Calculated properties

P-4m2 Si$_3$Ge with 7.5×10²⁰ Te atoms/cm³ occupying 2.08% of the Si positions, ordered alloy, periodic array of neutral dopants, site beside 2 Si and 2 Ge, at the undoped r2SCAN lattice, site symmetry mm2, no spin-orbit coupling / TASK on r2SCAN geometries (remark: the same calculation in HSE06 missed its lab check; another form is close in energy, and other methods may prefer it; the sampled k-points may miss some valleys) / optical effective mass of the undoped host with the same number of electrons added in a jellium background: 0.451 m0 / bare plasma frequency ω$_p$ of the dopant-free host with equally many electrons in jellium: 2.15 eV
amorphous In-Ga-Zn oxide (In:Ga:Zn = 3:1:1), O atom (bonded to 3 In and 1 Ga; to 2 In and 1 Ga without the defect; 2.35 Å from the defect) at interstitial H (charge -1; as H on metal; nearest metals Ga at 1.6 Å, Ga at 2.1 Å, Ga at 3.1 Å, In at 3.2 Å and In at 3.2 Å) / HSE06 on r2SCAN geometries (remark: such values missed their lab check; a learned potential made the glass; usually not the lowest form at this charge) / nuclear quadrupole coupling constant C_Q of ¹⁷O: -3.41 MHz
gaseous Co(vtms)(CO)2(NO), vtms: vinyltrimethylsilane / PBE0-D3(BJ) / minimum Co-C distance from the central atom to a ligand: 1.784 Å / longest center-to-ligand Co-C distance: 2.148 Å / interatomic distance between the central cobalt atom and the nitrogen atom of the ligand: 1.669 Å / IAO atomic charge at the Co center: 0.76 e / central-atom Co charge from Bader charge analysis: 0.72 e
pristine Ru(0001), reaction HfCl4 → HfCl3* + Cl* at a full inhibitor layer of butylamine (bound by BuNH2 → C4H10N* + ½ H2; 2.5 per nm²), less one molecule per cell,, 1.57 nm² of surface per supercell / r2SCAN+rVV10 / Hf–Cl distance between the reacting atoms in the transition state: 3.20 Å / Hf–Ru distance between the reacting atoms in the transition state: 3.56 Å / Cl–Ru distance between the reacting atoms in the transition state: 2.55 Å
EtOH adsorbed on hydroxylated bixbyite Y2O3(111), with 3.1 bridging OH per nm², coverage 0.52 per nm², reacted: split into C2H5O (on Y) and H (on O), 1 O-H bond opened / ωB97M-V//r2SCAN+rVV10 (remark: not checked against measurements; other products may be lower) / reactive adsorption energy from the gas (negative if exothermic): -1.52 eV
the hcp Ru(0001) / L12 Ni3Si(111) junction, listed from the bottom up, matched at 13:4 surface cells, strained by up to 0.2%, each crystal's close-packed rows turned from the last one's by 14° / DFT-r2SCAN (remark: an idealized interface) / interlayer distance, lower Ru to upper Ni$_3$Si: 2.20 Å / shortest cross-interface Ru-Si distance, bottom Ru to top Ni$_3$Si: 2.39 Å / shortest cross-interface Ru-Ni distance, bottom Ru to top Ni$_3$Si: 2.41 Å
dimerized Si(100)-(2×1) surface saturated with one H atom per dimer atom, reaction SnCl4 → SnCl3* + Cl* (opening one of the surface's Si-Si bonds), 1.18 nm² of surface per supercell / rev-vdW-DF2//r2SCAN+rVV10 (remark: not checked against measurements; other bonds change too) / ΔE, separated reactants → adsorbed products: -0.96 eV
surface step Rh(C2H5)Cl2* + H* → RhCl2* + C2H6* on the Al/Rh-terminated (110) face of RhAl / r2SCAN+rVV10//rev-vdW-DF2 (remark: the same calculation in rev-vdW-DF2 missed its lab check) / reaction barrier referenced to the separately adsorbed reactants: 0.84 eV
monoclinic HfO$_2$ (P2$_1$/c), complex of hydrogen at an interstitial site and hydrogen at an interstitial site ($\mathrm{H_{i}}$–$\mathrm{H_{i}}$), charge 0, C1 symmetry, local vibrational mode: the 3rd highest of 4, a rattling of H2 mixed with its rotation, which is far from harmonic / HSE06 at r2SCAN's lattice / harmonic wavenumber: 1110 cm⁻¹
AuAl (P2$_1$/m), anti-site disordering, long-range order parameter S = 0.76, with 1 fully ordered and 0 fully disordered / r2SCAN on PBEsol geometries (remark: the perfect host distorts too; a cell changed shape, which a film might not allow) / g(E$_F$), electronic density of states per atom at the Fermi level: 0.23 states/(eV atom) / excess energy per atom over the defect-free crystal: 0.091 eV per atom
gas-phase dissociation HNsBu2 → NsBu2 + H, parent molecule: di-sec-butylamine / ωB97M-V//ωB97X-D3(BJ) (remark: not checked against measurements) / dissociation energy at 0 K: 3.91 eV
F adsorbed on clean W(110), coverage 7.1 nm⁻², reaction HF(g) → F(surface) + 1/2 H2(g), periodic surface cell, 0.85 nm² in area / RPBE//r2SCAN+rVV10 (remark: r2SCAN+rVV10 missed its lab check) / integral reaction energy at this coverage, averaged from zero coverage: -0.85 eV
gas-phase reaction Si(NHtBu)(OMe)3 → Si(OMe)3 + NHtBu / PBE0-D3(BJ) (remark: not checked against measurements) / bond dissociation enthalpy, ΔH_298: 438.8 kJ/mol / ΔrS(298 K, 1 bar): 205 J/(mol K)
the gas-phase dissociative electron attachment e⁻ + Ni(OH)(Me-amd) → Ni(OH) + Me-amd⁻, Me-amd: N,N'-dimethylacetamidinato / PBE0-D3(BJ)//ωB97X-D3(BJ) (remark: not checked against measurements) / thermodynamic energy threshold E$_{thr}$ at 0 K: 2.08 eV
Ag self-diffusion along the Σ17 (410)[001] symmetric tilt grain boundary in fcc Ag / DFT-PBEsol (remark: the same calculation in r2SCAN missed its lab check) / Arrhenius activation energy for diffusion along [001], including any point-defect formation term: 0.26 eV / Arrhenius activation energy for diffusion along [1$\bar{4}$0], including any point-defect formation term: 0.90 eV
anatase TiO$_2$(101) with 5.2 HBr per nm² adsorbed on the clean surface, periodic surface cell, 1.16 nm² in area / r2SCAN+rVV10 / mean atoms-in-molecules (AIM) charge by Bader partitioning for added Br with Ti coordination number 1: -0.53 e / mean length of the Br-Ti bonds formed by added Br with Ti coordination number 1: 2.441 Å